Simulation summary

- Heusler Fe2TiGe: r2SCAN isochoric specific heat capacity (298 K) 0.379 J/g·K
- Ba2BiVO6 (Cmc21): r2SCAN isochoric specific heat capacity (298 K) 0.321 J/g·K
- RbNa3Li12Si4O16 (I4/m): r2SCAN isochoric specific heat capacity (298 K) 1.03 J/g·K
- indium sulfide (R-3): r2SCAN isochoric specific heat capacity (298 K) 0.354 J/g·K
- Nd3BeCrS7 (P63): r2SCAN isochoric specific heat capacity (298 K) 0.371 J/g·K
- strontium lanthanum aluminate (I4mm): r2SCAN isochoric specific heat capacity (298 K) 0.435 J/g·K
- SrMn2(P2O7)2 (P-1): r²SCAN+U isochoric specific heat capacity (298 K) 0.619 J/g·K
- MgVO2 (Fd-3m): r²SCAN+U isochoric specific heat capacity (298 K) 0.707 J/g·K
- Li2BeF4 (R-3): r2SCAN isochoric specific heat capacity (298 K) 1.28 J/g·K
- Pb6SeS5 (C2/m): r²SCAN+rVV10 isochoric specific heat capacity (298 K) 0.196 J/g·K
- nickel thiocyanate (C2/m): r²SCAN+rVV10 isochoric specific heat capacity (298 K) 0.731 J/g·K
- BaSrMg2F8 (I-4): r2SCAN isochoric specific heat capacity (298 K) 0.608 J/g·K
- Ca2GaSbSe5 (Cmc2_1): r²SCAN+rVV10 isochoric specific heat capacity (298 K) 0.323 J/g·K
- Rb3Mn2Br2Cl5 (I4/mmm): r²SCAN+U+rVV10 isochoric specific heat capacity (298 K) 0.411 J/g·K
- Rb4La3YS8 (R-3m): r²SCAN+rVV10 isochoric specific heat capacity (298 K) 0.343 J/g·K
- melilite-type Ho2Be2SiO7: r2SCAN isochoric specific heat capacity (298 K) 0.398 J/g·K
- Sc2SiO5 (I41/amd): r2SCAN isochoric specific heat capacity (298 K) 0.705 J/g·K
- stillwellite-type PrGeBO5 (P3_1): r2SCAN isochoric specific heat capacity (298 K) 0.432 J/g·K
- RbScHBP2O9 (P-1): r2SCAN isochoric specific heat capacity (298 K) 0.652 J/g·K
- SrZn(OH)4·H2O (P-1): r2SCAN isochoric specific heat capacity (298 K) 0.782 J/g·K
- tellurium disulfide (C2): r²SCAN+rVV10 isochoric specific heat capacity (298 K) 0.359 J/g·K
- Ba2Ca2P2O (I4/mmm): r²SCAN+rVV10 isochoric specific heat capacity (298 K) 0.373 J/g·K
- ZnSc2GeO6 (R3): r2SCAN isochoric specific heat capacity (298 K) 0.580 J/g·K
- Cu(AsF6)F (Imma): r2SCAN isochoric specific heat capacity (298 K) 0.649 J/g·K
- Bi2CuF12 (P-1): r²SCAN+rVV10 isochoric specific heat capacity (298 K) 0.445 J/g·K
- BaZnOSe (Cmcm): r2SCAN isochoric specific heat capacity (298 K) 0.309 J/g·K
- MgB2C2 (Pnnm): r2SCAN isochoric specific heat capacity (298 K) 0.886 J/g·K
- CeB2O4Cl (P-1): r²SCAN+U isochoric specific heat capacity (298 K) 0.490 J/g·K
- Nb3SeBr7 (P3m1): r²SCAN+rVV10 isochoric specific heat capacity (298 K) 0.282 J/g·K
- Nd3CuSiS7 (P6_3): r2SCAN isochoric specific heat capacity (298 K) 0.358 J/g·K